HfZrNbSe6, sheet, -0.75% biaxial strain in its plane by revPBE (remark: doubtful) => DOS within ~0.2 eV of EF 0.476 states/eV per atom
HfZrW2P4 in Pmm2 by GGA-PBEsol (remark: doubtful) => DOS within ~0.2 eV of EF 0.159 states/eV per atom
ZrTiVN3 in No. 156 by r²SCAN => DOS within ~0.2 eV of EF 0.499 states/eV per atom
Ru3Ga in No. 139 by LDA => DOS within ~0.2 eV of EF 1.136 states/eV per atom, average electron speed at the Fermi level 3.609 10⁵ m/s